Crystal & Symmetry & System & Method & Remark & Result \\
\hline
MnZn4 & Im-3m & - & PBEsol & not the ground state & calculated VBM–CBM gap 0.00 eV \\
Sc3PdGa5 & P-62m & - & PET-OMat-S (machine-learned potential) & - & Voigt–Reuss–Hill shear modulus 59.68 GPa; VRH Young's modulus 147.1 GPa; elastic constant C11 160.6 GPa; elastic constant C12 55.75 GPa; elastic constant C13 58.15 GPa; elastic constant C33 159.8 GPa \\
Rb₄GaBr₅ (rubidium gallium bromide) & I4 & - & HSE06 & - & calculated direct band gap 4.540 eV \\
Mn₂CoIn intermetallic & F-43m & - & r2SCAN+rVV10 & not the ground state & atomic volume 14.4 Å³/atom \\
PtNi₃Al₄ intermetallic & Im-3m & - & r²SCAN & - & formation energy -0.74 eV per atom \\
BaScAgS₂Te & Cmcm & - & HSE06 & - & calculated VBM–CBM gap 1.14 eV \\
Sc₃Zn₂In intermetallic & P4/mmm & - & PBEsol & - & softest optical mode frequency at q = 0 (negative if unstable) 87.52 cm^-1; phonon resistivity ρph perpendicular to c at room temperature 28.68 μΩ·cm; c-axis electron-phonon resistivity at room temperature 55.80 μΩ·cm; λe-ph 0.208; mean free path le of conduction electrons at room temperature 5.290 nm \\
Rb₂PtO₂ (rubidium platinum oxide) & Immm & - & PBEsol & - & hole effective mass mh* harmonically averaged over directions 1.413 m₀; Voigt–Reuss–Hill shear modulus 26.15 GPa; VRH Young's modulus 68.68 GPa; VRH Poisson's ratio 0.313; polycrystalline P-wave velocity 3.595 km/s \\
La₂CoSn intermetallic & R3m & biaxially strained by +0.8% in the (11-20) plane & LDA & - & calculated VBM–CBM gap 0.00 eV \\
PtAlSn intermetallic & F-43m & - & HSE06 & doubtful: it includes the strain energy of another functional's geometry & alloy formation enthalpy from the Fm-3m parent compounds PtSn₂ and PtAl₂ -14.16 meV/atom \\
Ag₂CdZrSe₂Te₂ & Fmm2 & - & HSE06 & - & calculated direct band gap 1.503 eV; hole effective mass mh* harmonically averaged over directions 0.646 m₀ \\
Mn₆Mo₂W intermetallic & Fmmm & - & SevenNet-l3i5 (machine-learned potential) & - & atomic volume 12.8 Å³/atom \\